Computed values

compound  symmetry  case  functional  remark  electron affinity (EA) [eV]  measured
zinc-blende CdSe  F-43m  (110) surface, 6.6 Å film  WC  -  4.21  CdSe (P63mc): electron affinity 4.95 eV (approximate value)
rock-salt AgCl  Fm-3m  (001) surface, 13.6 Å film  r²SCAN  -  3.99  AgCl (Fm-3m): electron affinity 3 eV
Bi2SSeTe  R3m  sheet, 3 layers  revPBE+D3(BJ)  doubtful  5.45  -
BiLi2NbO6  R-3  (11-20) surface, 10.5 Å film  r²SCAN  -  6.01  -
MgO2Zn  Pmn21  (100) surface, 9.8 Å film  GGA-PBEsol  -  3.67  -
SnSiO4  Cmmm  (010) surface, 9.7 Å film  HSE06  -  5.20  -
CdSSeZn  R3m  (11-20) surface, 10.0 Å film  GGA-PBE  -  3.99  -
AsClTi  P3m1  2D sheet, 2 layers  rev-vdW-DF2  doubtful  4.69  -
rutile HfO2  -  (001) surface, 9.6 Å film  r²SCAN  -  1.73  HfO2 (phase not stated): electron affinity 2.5 eV
GeSnO4  P21/c  (001) surface, 10.3 Å film  GGA-PBE  -  6.10  -
Sb2Te3  -  sheet  SCAN  -  4.32  -
InTe  P63/mmc  sheet, 2 layers  HSE06@PBE  -  3.88  -
AlSb  -  (110) surface, 10.9 Å film  GGA-PBE  -  4.34  electron affinity 3.65 eV (single crystal, (110) face, photoelectric threshold minus gap)
Sc2InAlN4  C2/m  (010) surface, 6.4 Å film  GGA-PBE  -  3.44  -
BN  P-6m2  2D sheet, 3 layers  GGA-PBE  -  1.36  BN (cubic, F-43m): electron affinity -0.3 eV
BVS4  I-4  (100) surface, 5.0 Å film  HSE06  -  4.79  -
FNSr2  -  (11-20)-oriented slab, about 8 Å thick ({110} on the underlying cubic axes), with Cl for the outermost F  GGA-PBE  -  1.78  -
GaLiS2  P-3m1  (10-10) surface, 18.3 Å film  HSE06@PBE  -  4.63  -
HgZnS2  P3m1  (11-20) surface, 4.0 Å film  GGA-PBE  -  3.94  -
HfSe4Zr  C2/m  2D sheet, 1 layer  PBE0@PBE  -  4.43  -
Bi4S3Se3  C2/m  sheet, 1 layer  PBE+D3(BJ)  -  5.12  -
Sb2Se3  Pnma  sheet, 1 layer  PBE+D3(BJ)  -  4.36  Sb2Se3 (Pnma): electron affinity 4.15 eV
wurtzite SeZn  -  (10-10) surface, 14.0 Å film  GGA-PBE  -  4.14  SeZn (F-43m): electron affinity 4.09 eV (300 K)
As4Ga3In2Sb  R3m  (11-20) surface, 8.4 Å film  HSE06  -  3.62  -